DFT results

Within rev-vdW-DF2 with spin-orbit coupling, a 3-layer stack of MoSi2N4 in AbBcBbA CaAbAaC AbBcBbA stacking (stacking notation starts at the bottom, capitals mark anions) (remark: not checked against measurements) is found to have a CBM weight on layer 2 from the bottom of 0.00 % and a CBM weight on layer 3 from the bottom of 50 %.

Within r2SCAN+rVV10, an AbA CaC AbA stacked MoS₂/MoS₂/WS₂ heterostructure with WS₂ on top (stacking order: bottom → top, anions: uppercase, in-plane lattices: strained to match) (remark: not checked against measurements) is found to have a CBM weight on layer 2 from the bottom of 100 % and a CBM weight on layer 3 from the bottom of 0.00 %.

Within r2SCAN+rVV10, a stack of MoSe2, MoSe2 and WSe2 (bottom to top) in AbA CaC AbA stacking (sites lettered from the bottom, anions in capitals, strained to a common lattice) (remark: not checked against measurements) is found to have a CBM weight on layer 2 from the bottom of 60 % and a CBM weight on layer 3 from the bottom of 8 %.

Within rev-vdW-DF2 with spin-orbit coupling, a 3-layer stack of GaS in AbbA BccB AbbA stacking (stacking notation starts at the bottom, capitals mark anions) (remark: not checked against measurements) is found to have a CBM weight on layer 2 from the bottom of 40 % and a CBM weight on layer 3 from the bottom of 30 %.

a 3-layer stack of GaSe in AbbA CaaC AbbA stacking (stacking notation starts at the bottom, capitals mark anions) was studied in rev-vdW-DF2 with spin-orbit coupling (remark: not checked against measurements), where its CBM weight on layer 2 from the bottom equals 38 % and its CBM weight on layer 3 from the bottom equals 31 %.

Within rev-vdW-DF2 with spin-orbit coupling, a 3-layer stack of MoSe2 in AbA CaC AcA stacking (sites lettered from the bottom, anions in capitals) (remark: not checked against measurements) is found to have a CBM weight on layer 2 from the bottom of 53 % and a CBM weight on layer 3 from the bottom of 29 %.